DFT results

According to DFT-PBEsol, neutral nickel on the cobalt site (site 2 of 2) in Co2NiAl intermetallic in #119 (32-atom supercell, elemental reference states) has an energy of formation of -0.22 eV.

At the DFT-r2SCAN level, neutral boron on the gallium site (site 1 of 2) in Al2As5BGa2 in #160 (40-atom supercell, elemental reference states) shows an energy of formation of 1.56 eV.

According to PBEsol+D3, a neutral vacant zinc site (site 3 of 7) in magnesium zinc oxide (MgZn7O8) in #8 (32-atom supercell, elemental reference states) (remark: doubtful: it includes the strain energy of another functional's geometry) has an energy of formation of 6.23 eV.

According to PET-OMat-S (machine-learned potential), a neutral vacant selenium site in GaNb4Se2Te6 in #44 (26-atom supercell, elemental reference states) has an energy of formation of 3.57 eV.

At the DFT-PBEsol level, a neutral Au-on-Ag antisite (site 1 of 2) in Au12Ag3Ga in P4/mmm (32-atom cell, from the pure elements) shows an energy of formation of 0.19 eV.

According to DFT-HSE06, a neutral vacant sulfur site in Ge2STe in #9 (32-atom supercell, elemental reference states) (remark: doubtful: it includes the strain energy of another functional's geometry) has an energy of formation of 1.64 eV.

At the MACE-MPA-0 (machine-learned potential) level, the neutral titanium self-interstitial in GeO8TiZr2 in #21 (48-atom supercell, elemental reference states) shows an energy of formation of -1.24 eV.

According to DFT-PBEsol, a neutral vacant niobium site in potassium niobium ruthenium oxide (K2NbRuO6) in #225 (40-atom supercell, elemental reference states) (remark: doubtful) has an energy of formation of 10.14 eV.

At the DFT-r2SCAN level, the neutral iridium self-interstitial in lanthanum iridium cobalt oxide (LaIrCoO6) in #149 (27-atom supercell, elemental reference states) shows an energy of formation of 0.48 eV.

According to DFT-r2SCAN, neutral copper on the magnesium site in MgLa2Cu3Zn4 intermetallic in #115 (40-atom supercell, elemental reference states) has an energy of formation of 0.15 eV.

At the DFT-PBEsol level, neutral calcium on the rhodium site in calcium rhodium oxide (CaRh3O4) in #223 (32-atom supercell, elemental reference states) shows an energy of formation of -2.82 eV.

According to AM05, neutral nickel on the cobalt site in CoPtNi3Al3 intermetallic in #99 (32-atom supercell, elemental reference states) (remark: doubtful: it includes the strain energy of another functional's geometry) has an energy of formation of -0.06 eV.

At the DFT-r2SCAN level, a neutral Rh vacancy in Mg2Rh2Si in P4/mbm (40-atom cell, from the pure elements) shows an energy of formation of 2.22 eV.

According to r²SCAN+SOC, a neutral Ta vacancy (site 3 of 5) in Ta5VC3 in P3m1 (36-atom cell, from the pure elements) (remark: doubtful: it includes the strain energy of another functional's geometry) has an energy of formation of 5.05 eV.

According to DFT-r2SCAN, a neutral vacant phosphorus site in AlIn3N3P in #156 (32-atom supercell, elemental reference states) has an energy of formation of -0.30 eV.

According to DFT-r2SCAN, a neutral vacant cadmium site in copper cadmium gallium telluride (CuCd2GaTe4) in #121 (32-atom supercell, elemental reference states) has an energy of formation of 2.07 eV.

According to MACE-MPA-0 (machine-learned potential), neutral germanium on the aluminum site (next to 11 Al and 1 Ge) in aluminum germanide (Al8Ge) in #139 (Ge-rich case, periodic cell with 27 atoms) has an energy of formation of 0.37 eV.

At the DFT-PBEsol level, a neutral vacant hafnium site (6-fold site) in Hf2Pd intermetallic in #227 (Pd-rich case, periodic cell with 24 atoms) shows an energy of formation of 1.74 eV.

According to DFT-PBEsol, a neutral vacant phosphorus site (site 1 of 3) in Al7As4P3 in #160 (56-atom supercell, elemental reference states) has an energy of formation of 3.84 eV.

At the OFR2 level, a neutral vacant nitrogen site (6-fold site) in magnesium titanium tantalum nitride (Mg3TiTa3N8) in #166 (30-atom supercell, elemental reference states) (remark: doubtful: it includes the strain energy of another functional's geometry) shows an energy of formation of 3.80 eV.

According to SevenNet-0 (machine-learned potential), neutral gold on the indium site in Au4Cu3In intermetallic in #12 (32-atom supercell, elemental reference states) (remark: doubtful: it relaxed to a cell whose proportions differ from the given one's by over 8%) has an energy of formation of 0.23 eV.

According to MS-B86bl, a neutral Cd vacancy in Na6CdGe2 in C2/m (36-atom cell, from the pure elements) (remark: doubtful: it includes the strain energy of another functional's geometry) has an energy of formation of 1.20 eV.

At the MS0 level, a neutral vacant vanadium site (8-fold site) in V3Au2 intermetallic in #139 (Au-rich case, periodic cell with 25 atoms) (remark: doubtful: it includes the strain energy of another functional's geometry) shows an energy of formation of 2.45 eV.

At the DFT-r2SCAN level, a neutral Na-on-Ga antisite in NaIn2GaI4 in P2/m (32-atom cell, from the pure elements) shows an energy of formation of -2.34 eV.